First-principles data

formula  symmetry  system  theory  result
rhombohedral CdGeO6Zn3  R3m  -  SevenNet-l3i5 (machine-learned potential)  formation energy from the elements -1.22 eV atom⁻¹
hexagonal AuPbY  P6_3/mmc  in the unit cell of YCuPb  HSE12s+SOC  DOS near E_F (about ±0.2 eV) 0.330 states/eV per atom
tetragonal F6NbV  I4/mmm  -  HSE06  magnetic moment per atom 0.00 μB per atom
orthorhombic LiPd3Sr3  Cmcm  -  HSE06  computed energy gap 0.00 eV